DFT results

compound & system & theory & enthalpy of mixing from the two-dimensional end members GaTe and GaSe of the same structure type [meV atom⁻¹] \\
\hline
Ga$_{3}$Te$_{2}$Se & nanosheet & BLYP & 7.571 \\
ordered GaTe$_{0.75}$Se$_{0.25}$ & nanosheet & SevenNet-0 (machine-learned potential) & 7.319 \\